Computed values

Formula & Space group & Method & Density of states within about 0.2 eV of the Fermi energy [states/eV per atom] \\
\hline
Ta$_3$W$_2$ intermetallic & I4/mmm & BLYP & 0.934 \\